DFT results

amorphous SiO2 with 4.1 OH/nm², band of the bend of OH bonded to Si (mixed with the motion of the slab's own bonds; the 3rd highest in wavenumber of 3 such; one mode per cell) at the reacting site before the step O-H* + SiMe3(NMe2) → O-SiMe2(NMe2)* + CH4, cell area 1.5 nm² | r²SCAN+rVV10 (remark: such values missed their lab check in r2SCAN+rVV10; one small patch, and a learned potential made the glass; less sure, as it couples to atoms that were held) | vibrational frequency in the harmonic approximation: 832 cm-1